DFT results

We ran RPBE//rev-vdW-DF2 on CH$_3$CHCH* ⟶ CH$_2$CHCH* + H* at the Ni-terminated (100) facet of δ-phase Ni$_2$Si (lattice constants b < a < c) and found that its activation energy from the adsorbed reactant is 1.04 eV. When the gas-phase reaction AlCl2(dmae) → AlCl2 + dmae (dmae: 2-dimethylaminoethoxo) is calculated with ωB97M(2)//PBE0-D3(BJ) (remark: not checked against measurements), the bond dissociation enthalpy at 298 K is 603.2 kJ/mol. When the gas-phase dissociative ionization e⁻ + MoO(NMe2)2 → Mo(NMe2)2⁺ + O + 2 e⁻ is calculated with B2GP-PLYP-D3(BJ)//ωB97X-D3(BJ) (remark: not checked against measurements), the thermochemical reaction threshold ΔE(0 K) is 12.76 eV. When the etch step (*Ge)2(*GeH)Si(OH) + HF(g) → (*Ge)2(*GeH)SiF + H2O(g) (HF replacing OH) on Si0.5Ge0.5(100), with OH on each dimer's Si and H on its Ge, on alternate sides of the row (at the Si that starts bonded to O at 1.66, Ge at 2.39, Ge at 2.39 and Ge at 2.46 Å, whose 1.66 Å bond breaks, 1.22 nm² cell) is calculated with r2SCAN+rVV10 (remark: not checked against measurements; one random arrangement of the alloy), the adsorption energy ΔE$_{ads}$ of the unreacted species (more negative = more strongly bound) is -0.70 eV, the E$_{rxn}$ (non-interacting products minus non-interacting reactants) is -0.40 eV, the E(adsorbed products) − E(separated reactants) is -0.87 eV and the desorption energy of the gas-phase product is 0.46 eV.